Calculated properties

crystal; symmetry; system; method; remark; surface energy [J/m²]
Ti3RuPd4; P4/mmm; (110) surface, 9.0 Å film; BEEF-vdW; doubtful: it includes the strain energy of another functional's geometry; 1.69
(100)-oriented UAsS surface; I4/mmm; 7.6 Å thick film; DFT-PBEsol; -; 1.07
(001)-oriented pyrite-type GeN2 surface; -; 7.0 Å thick film; DFT-r2SCAN; -; 1.91
(110)-oriented rubidium aluminate surface; I-42d; 15.8 Å thick film; SevenNet-l3i5 (machine-learned potential); -; 1.09
(101)-oriented RuBaP surface; P4/nmm; 14.9 Å thick film; DFT-PBEsol; -; 0.99
(100)-oriented In2CuAgS4 surface; I-42m; 14.1 Å thick film; vdW-DF3-opt2; doubtful: it includes the strain energy of another functional's geometry; 1.01
(101)-oriented digallium pentatelluride surface; I4/m; 15.4 Å thick film; DFT-PBEsol; -; 0.34
(11-20)-oriented CoIr3Ru3 surface; R3m; 5.3 Å thick film; DFT-r2SCAN; doubtful; 2.99
Ni3In2; P63/mmc; (10-11) surface, 8.5 Å film; DFT-PBEsol; -; 1.41
(100)-oriented InIr2Nb2 surface; P4/mbm; 7.7 Å thick film; DFT-PBEsol; -; 2.44
(110)-oriented RuNb4 surface; C2/m; 12.7 Å thick film; r2SCAN+SOC; doubtful: it includes the strain energy of another functional's geometry; 2.68
(110)-oriented Mn3TaTi2 surface; P4/mmm; 4.2 Å thick film; DFT-r2SCAN; doubtful: a missing or small moment may come from starting with too little spin, or none; 2.85
(010)-oriented SnPb3Se2Te2 surface; Cm; 6.6 Å thick film; DFT-r2SCAN; -; 0.40
(10-10)-oriented HgPdLa surface; P-62m; 6.7 Å thick film; SCAN+rVV10; doubtful: it includes the strain energy of another functional's geometry; 1.28
Y2Ni2Cu3; C2/m; (100) surface, 4.4 Å film; BEEF-vdW; doubtful: it includes the strain energy of another functional's geometry; 1.08
Ra2SrPo3; P-3m1; (10-10) surface, 4.4 Å film; HISS; doubtful: it includes the strain energy of another functional's geometry; 0.62
(11-20)-oriented ordered AlP0.2Sb0.8 surface; R3m; 6.4 Å thick film; PET-OMAD-S+D3(BJ) (machine-learned potential); -; 0.87
(11-20)-oriented Zn2MgP2 surface; P-3m1; 5.9 Å thick film; MACE-MPA-0 (machine-learned potential); -; 0.74
(001)-oriented Al6CuNi2Rh3 surface; C2/m; 18.7 Å thick film; r2SCAN+rVV10; -; 1.94
(110)-oriented AlAg2Ti surface; P4/mmm; 6.3 Å thick film; DFT-PBEsol; -; 1.39
(10-10)-oriented CrAuTe2 surface; R-3m; 3.4 Å thick film; DFT-HSE06; doubtful: it includes the strain energy of another functional's geometry; 0.48
(001)-oriented LaCa2SbO6 surface; P21/c; 4.1 Å thick film; r2SCAN+D4; -; 1.64
(100)-oriented Ru2NdGe2 surface; I4/mmm; 4.2 Å thick film; vdW-DF2; doubtful: it includes the strain energy of another functional's geometry; 1.34
(100)-oriented Cu4Au2Pt3 surface; C2/m; 16.0 Å thick film; DFT-PBEsol; -; 1.91